{"compound": "Lu2BeO4", "space_group": "Fddd", "method": "DFT-HSE06", "calculated smallest direct gap [eV]": 5.09}
{"compound": "Be4MnO5", "space_group": "No. 160", "method": "r²SCAN+U", "energy lowering from the most stable collinear to a spiral spin structure [meV per magnetic atom]": 51.0, "twist rate of the spin spiral [° per nm]": 434, "pitch length of the magnetic spiral [angstrom]": 8, "canting angle from collinear alignment of the spin spiral's closest spins that rotate relative to each other [deg]": 60}
{"compound": "Sr2RhSe3F", "space_group": "No. 12", "method": "the learned potential PET-MAD, at its own relaxed structure and not DFT's", "volume after relaxation with a machine learning potential [Å³/atom]": 22.87, "MLIP formation energy (MLIP-relaxed structures) [eV/atom]": -1.730, "ΔE_MLIP vs. competing phases (all phases MLIP-relaxed) [meV per atom]": 394}
{"compound": "KBaFe3CoAs4", "space_group": "No. 37", "system": "double counting: fixed, bands: r2scan, kelvin: 600", "method": "r²SCAN+DMFT at 600 K with a fixed double counting, paramagnetic", "paramagnetic DMFT band gap [eV]": 0.0, "largest long-time local moment (z component, paramagnetic DMFT) [μB]": 0.86, "largest DMFT instantaneous local moment m_inst along the spin quantisation axis [μB]": 2.07}